First-principles data

At the r2SCAN+rVV10 level, Sn2SbAsSTe4 [C2/m, #12] (remark: doubtful: it includes the strain energy of another functional's geometry) shows a formation energy referenced to the P-3m1 phases of Sn2Sb2STe4 and Sn2As2STe4 of 4.226 meV atom⁻¹.
According to LDA, Sn4SbAs3S2Te8 [Cm] (remark: doubtful: it includes the strain energy of another functional's geometry) has a formation energy referenced to the P-3m1 phases of Sn2Sb2STe4 and Sn2As2STe4 of 3.210 meV atom⁻¹.